r²SCAN ΔSCF gives an O atom (neighbours In at 2.06 Å (which has 4 O), In at 2.07 Å (4 O), In at 2.17 Å (6 O); 2.48 Å from the defect) at an O vacancy (charge +2; the missing O was bonded to 3 In; nearest metals In at 2.1 Å, In at 2.2 Å, In at 2.4 Å, Ga at 3.2 Å and In at 3.3 Å) in non-crystalline InGaZnO4 (remark: not checked against measurements; a learned potential made the glass; without the cell's charged background, about 0.2 eV higher per unit of positive charge) an O 1s binding energy relative to the average for oxygen in the defect-free film of 0.22 eV.

r²SCAN ΔSCF predicts that an O atom (of a hydroxyl; neighbours Zn at 2.01 Å (which has 4 O), Zn at 2.03 Å (3 O), Zn at 2.06 Å (4 O); H at 0.980 Å; 0.98 Å from the defect) at interstitial H (charge -1; as a hydroxyl; nearest metals Zn at 2.4 Å, Zn at 2.5 Å, Zn at 2.5 Å, Zn at 2.6 Å and Ga at 2.8 Å) in amorphous Ga-Zn oxide (Ga:Zn = 1:5) (remark: a learned potential made the glass; metals trap two of the electrons, and in HSE06 such forms are almost never as stable as charge +1; includes a lasting rearrangement of the glass; without the cell's charged background, about 0.2 eV higher per unit of positive charge) has an O 1s binding energy relative to the average for oxygen in the defect-free film of 1.41 eV.